Calculated properties

r2SCAN run on Cs2Na2HfSe4 (#21) finished: volume = 37.3 Å3/atom
r2SCAN run on BeHgZn3Se5 (#21), C2 site ordering, fraction of unlike pairs = 40% finished: electron effective mass m* = 0.13 m_0
r2SCAN run on PbTi4O9 (#5) finished: calculated minimum vertical band gap = 3.184 eV
MACE-MPA-0 (machine-learned potential) run on Zn3SeTe2 (#15) finished: G_VRH = 17.26 GPa, polycrystalline Young's modulus (Hill) = 44.73 GPa, Poisson's ratio (Hill) = 0.295, longitudinal acoustic velocity (polycrystalline average) = 3.057 km s⁻¹, speed of sound (shear waves, polycrystal) = 1.648 km s⁻¹, θ_D from elastic constants = 192.3 K